DFT results

Formula & Symmetry & Case & Functional & Remark & Result \\
\hline
Cu2GeSeTe2 & Cmc2_1, no. 36 & - & DFT-r2SCAN & - & average volume per atom 25.0 Å^3/atom \\
ZnSrAsH & P3m1, no. 156 & - & QSGW & - & calculated smallest valence-to-conduction band gap at the same k-point 2.683 eV \\
La2Pt4ZnAg3 & C222 & -2% biaxial strain in the (100) plane & SevenNet-l3i5 (machine-learned potential) & - & average volume per atom 20.4 Å^3/atom \\
GaAlSSe2 & Cc & -1.5% biaxial strain in the (001) plane & DFT-r2SCAN & without LO-TO splitting & highest optical phonon frequency at Γ 486 1/cm \\
LT-PtTiGe & - & uniaxially strained by +2% along [001], zero transverse strain & DFT-r2SCAN & - & calculated band gap Eg 1.04 eV \\
SnMgSeTe & P63mc & - & rVV10 & - & bulk elastic modulus 30 GPa \\
BaSn3O4 & P-62c & - & r2SCAN+D3(BJ)-ATM & - & average volume per atom 19.2 Å^3/atom \\
RbLi2PSe2S2 & Fmm2, no. 42 & - & PET-OMat-S (machine-learned potential) & - & polycrystalline shear modulus in the Voigt-Reuss-Hill approximation 12.75 GPa; VRH-averaged elastic modulus E 32.67 GPa; highest Γ-point phonon frequency of the simulation cell 518.4 1/cm; mixing energy relative to Li2RbPS4 and Li2RbPSe4 in the I-42m structure 5.547 meV atom⁻¹; ν_VRH 0.281; aggregate compressional wave velocity VP 3.765 km s⁻¹ \\
Al2MnV & F-43m, no. 216 & under uniaxial strain of -1% in the [110] direction & DFT-r2SCAN & without LO-TO splitting & highest optical phonon frequency at Γ 435 1/cm \\
Ti2NbCN2 & Amm2, no. 38 & - & SCAN & - & DOS within ~0.2 eV of EF 0.641 states/eV per atom \\
FePtNi & I4mm & - & mBEEF & - & formation enthalpy -0.24 eV atom⁻¹ \\
Bi2In4Sr & C2/m, no. 12 & in the BaIn4Bi2 lattice & DFT-PBEsol & - & DOS within ~0.2 eV of EF 0.544 states/eV per atom \\
Ga2In3B2P7 & R3m, no. 160 & - & DFT-r2SCAN & - & frequency of the lowest Γ-point optical mode (negative values denote imaginary frequencies) 39.42 1/cm \\
In2AsPSe6Te2 & P1, no. 1 & - & DFT-PBEsol & - & average volume per atom 29.2 Å^3/atom \\
ordered Sn0.375Ge0.625 & R3m, no. 160 & - & vdW-DF-C09 & - & formation enthalpy 0.07 eV atom⁻¹ \\
In2Pd4La & I4/mmm, no. 139 & - & DFT-HSE06 & - & DOS within ~0.2 eV of EF 0.385 states/eV per atom \\